First-principles data

A neodymium-for-mercury substitution in HgCdTe2 (space group P3m1) was studied in r2SCAN+rVV10 with HSE06 band edges (remark: 4f levels left out), where its E(0/+) - E_VBM equals 0.61 eV and its E_CBM - E(0/+) equals 0.00 eV.
Within HSE06 hybrid DFT, a defect pair of a gallium-for-silicon substitution and a germanium-for-silicon substitution in 4H-silicon carbide (remark: Ga_Si–Ge_Si(+1) may not be converged; at or just beyond a band edge in HSE06) is found to have an E(0/+) - E_VBM of -0.06 eV and an E_CBM - E(0/+) of 3.20 eV.
Within r2SCAN with HSE06 band edges, an oxygen self-interstitial in CaSn(BO3)2 (space group R-3) (remark: further charges may be stable) is found to have an E(0/+) - E_VBM of 0.89 eV, an E_CBM - E(0/+) of 4.99 eV, an E(-/0) - E_VBM of 2.92 eV, an E_CBM - E(-/0) of 2.96 eV, an E(2-/-) - E_VBM of 3.29 eV and an E_CBM - E(2-/-) of 2.59 eV.
Within DD-RSH-CAM, interstitial lithium in vysotskite (palladium sulfide) (space group P42/m) is found to have an E(0/+) - E_VBM of 0.75 eV and an E_CBM - E(0/+) of 0.02 eV.
Within DD-RSH-CAM, an indium-on-strontium antisite defect in strontium indium sulfide (SrIn2S4) (space group Fddd) (Wyckoff position 16f (0.12, 0.37, 0.12)) is found to have an E(0/+) - E_VBM of 1.84 eV, an E_CBM - E(0/+) of 1.99 eV, an E(-/0) - E_VBM of 2.13 eV and an E_CBM - E(-/0) of 1.70 eV.
Er on Bi's site in Aurivillius-phase SrBi2Ta2O9 (space group Cmc21) was studied in r2SCAN with HSE06 band edges (remark: 4f levels left out), where its E(0/4+) - E_VBM equals 0.83 eV and its E_CBM - E(0/4+) equals 2.92 eV.
Within r2SCAN+rVV10 with HSE06 band edges, a copper monovacancy in AgCuCdSnSe4 (space group I-4) is found to have an E(-/0) - E_VBM of 0.03 eV and an E_CBM - E(-/0) of 0.58 eV.
A selenium monovacancy in defect chalcopyrite zinc aluminum selenide was studied in r2SCAN with HSE06 band edges, where its E(0/2+) - E_VBM equals 1.27 eV and its E_CBM - E(0/2+) equals 2.03 eV.